{"formula": "additional H atom in a-W2C", "case": "in one cell, at the highest saddle of the easiest endless path, with nearby atoms W 1.76, W 1.78, W 2.08 Å away, without zero-point energy", "xc": "r²SCAN", "remark": "not checked against measurements; for H in metallic glasses such barriers are mostly above the measured ones; a learned potential made the glass", "E_a,perm (per atom, vs. H2 gas) [eV]": 0.75, "activation energy for diffusion [eV]": 0.74}
{"formula": "additional O atom in a-Ru50Zr50", "case": "in one cell, at the highest saddle of the easiest endless path, with nearby atoms Zr 2.07, Zr 2.10, Ru 2.11, Ru 2.13 Å away, without zero-point energy", "xc": "PBEsol on rescaled r²SCAN geometries", "remark": "not checked against measurements; for H in metallic glasses such barriers are mostly above the measured ones; a learned potential made the glass", "per-atom permeation barrier with respect to gaseous triplet O2 [eV]": -2.85, "activation energy for diffusion [eV]": 1.79}
{"formula": "additional F atom in a-Ta36Si14N50", "case": "mean over cells, without zero-point energy", "xc": "r²SCAN", "remark": "not checked against measurements; a cell of the glass isn't fully settled; the settled glass's own saddles weren't calculated, which makes the barrier unsure; for H in metallic glasses such barriers are mostly above the measured ones; a learned potential made the glass", "E_a,perm (per atom, vs. F2 gas) [eV]": -1.36}
{"formula": "an extra Ar atom in amorphous TiN", "case": "in one cell, at the highest saddle of the easiest endless path, with nearby atoms N 2.36, N 2.37, Ti 2.37, Ti 2.39, Ti 2.48, N 2.55, N 2.60, Ti 2.72 Å away, without zero-point energy", "xc": "r²SCAN", "remark": "not checked against measurements; for H in metallic glasses such barriers are mostly above the measured ones; a learned potential made the glass", "permeation barrier per Ar atom with respect to Ar gas [eV]": 7.55}